First-principles data

hexagonal Ti3AuN2 (space group P6_3/mmc) was studied in MACE-MPA-0 (machine-learned potential), where its bulk elastic modulus equals 175 GPa.